1. CaGa2Sn (Pnma, #62), bismuth at the tin position (Bi_Sn), 1 out of 8: HISS (remark: doubtful) mean density of states in a window of roughly ±0.4 eV centred on E_F 0.202 states/eV per atom
2. fergusonite LaNbO4 (C2/c), Se substituting for Nb, 1 in 4: PET-OMat-S (machine-learned potential) (remark: doubtful) substitutional energy 7.70 eV
3. CrAlSe3 (Cmc2_1, #36), 2D sheet, 1L: vdW-DF-cx largest local magnetic moment (spin contribution) 2.989 μ_B
4. LiSbO2 (P4/nmm, #129): HSE06 V/N 13.6 A^3/atom